| Formula | System | Functional | Remark | Net Mo growth per cycle (100 °C) [atoms/nm²] | Net Mo growth per cycle (200 °C) [atoms/nm²] | Net Mo growth per cycle (300 °C) [atoms/nm²] | Net Mo growth per cycle (400 °C) [atoms/nm²] |
|---|---|---|---|---|---|---|---|
| molybdenum thermal ALD on Mo(110), precursor Mo(PF3)6, second reactant O2, third reactant H2 | doses: 10 Pa for 2 s then 100 Pa for 10 s then 100 Pa for 10 s, with 5 s purges | a mean-field microkinetic model on rev-vdW-DF2 (worse than guessing on published processes) | this model missed its lab check; saturation is unsure, as dense layers rebuild the surface; no growth of Mo, with solid MoO2 favoured; that may be false, as this functional puts deposition too far uphill | 0.00 | 0.00 | 0.00 | 0.00 |